{"formula": "ScIr2Si", "sg": "Cmcm", "xc": "r²SCAN", "real relative permittivity (n² − k²) at 633 nm": 5.5, "ε2 at 633 nm": 15}
{"formula": "MnIrZn2", "sg": "Fm-3m", "xc": "r²SCAN", "real relative permittivity (n² − k²) at 633 nm": 0.16, "ε2 at 633 nm": 21}
{"formula": "ZnIn3", "sg": "R-3m", "xc": "r²SCAN", "real relative permittivity (n² − k²) at 633 nm": -29, "ε2 at 633 nm": 33}
{"formula": "La2FeCoSi2", "sg": "P-4m2", "xc": "r²SCAN", "real relative permittivity (n² − k²) at 633 nm": 0.45, "ε2 at 633 nm": 15}
{"formula": "YNi2Sn", "sg": "P6_3/mmc", "xc": "r²SCAN", "real relative permittivity (n² − k²) at 633 nm": -3.3, "ε2 at 633 nm": 12}
{"formula": "Ca5Zn4", "sg": "C2/m", "xc": "r²SCAN", "real relative permittivity (n² − k²) at 633 nm": -12, "ε2 at 633 nm": 5.9}
{"formula": "Nb3NiAl3Ge2", "sg": "P-62m", "xc": "r²SCAN", "real relative permittivity (n² − k²) at 633 nm": 0.03, "ε2 at 633 nm": 17}
{"formula": "Sc6Sn2CO", "sg": "Fm-3m", "xc": "r²SCAN", "real relative permittivity (n² − k²) at 633 nm": 1.6, "ε2 at 633 nm": 7.6}
{"formula": "ScNiPdSi3", "sg": "I4/mmm", "xc": "r²SCAN", "real relative permittivity (n² − k²) at 633 nm": 3.7, "ε2 at 633 nm": 20}
{"formula": "Sc5Pt4Cu", "sg": "P4/mmm", "xc": "r²SCAN", "real relative permittivity (n² − k²) at 633 nm": -6.5, "ε2 at 633 nm": 6.4}
{"formula": "double perovskite BaLaMn2O6", "xc": "r2SCAN+U", "real relative permittivity (n² − k²) at 633 nm": 1.1, "ε2 at 633 nm": 3.6}
{"formula": "Ga2Nb3S6", "sg": "R32", "xc": "r2SCAN+rVV10", "real relative permittivity (n² − k²) at 633 nm": 17, "ε2 at 633 nm": 5.2}
{"formula": "YPd6Ga4", "sg": "P-6m2", "xc": "r²SCAN", "real relative permittivity (n² − k²) at 633 nm": -4.4, "ε2 at 633 nm": 17}
{"formula": "Y6Ru5Zn", "sg": "Immm", "xc": "r²SCAN", "real relative permittivity (n² − k²) at 633 nm": -4.5, "ε2 at 633 nm": 13}
{"formula": "VRu3Si2", "sg": "P4/mmm", "xc": "r²SCAN", "real relative permittivity (n² − k²) at 633 nm": 15, "ε2 at 633 nm": 21}
{"formula": "Ta5Nb2W", "sg": "Pbam", "xc": "r²SCAN", "real relative permittivity (n² − k²) at 633 nm": -6.4, "ε2 at 633 nm": 24}
{"formula": "Mg6IrAg2", "sg": "P-3m1", "xc": "r²SCAN", "real relative permittivity (n² − k²) at 633 nm": -18, "ε2 at 633 nm": 20}
{"formula": "FrPtP", "sg": "P21/c", "xc": "r2SCAN+rVV10", "real relative permittivity (n² − k²) at 633 nm": 3.7, "ε2 at 633 nm": 8.9}
{"formula": "HfPdZnIn", "sg": "F-43m", "xc": "r²SCAN", "real relative permittivity (n² − k²) at 633 nm": -0.47, "ε2 at 633 nm": 16}
{"formula": "Ta4ZnSi", "sg": "I422", "xc": "r²SCAN", "real relative permittivity (n² − k²) at 633 nm": 6.6, "ε2 at 633 nm": 22}
{"formula": "Pd4Zn3In", "sg": "R-3m", "xc": "r²SCAN", "real relative permittivity (n² − k²) at 633 nm": -8.0, "ε2 at 633 nm": 5.9}
{"formula": "La6P2TeSe3", "sg": "C2/m", "xc": "r2SCAN+rVV10", "real relative permittivity (n² − k²) at 633 nm": 2.5, "ε2 at 633 nm": 1.4}
{"formula": "Pt2TlSn", "sg": "Pmmn", "xc": "r²SCAN", "real relative permittivity (n² − k²) at 633 nm": -5.8, "ε2 at 633 nm": 15}
{"formula": "MoPd3Pt3", "sg": "P63/m", "xc": "r²SCAN", "real relative permittivity (n² − k²) at 633 nm": -14, "ε2 at 633 nm": 36}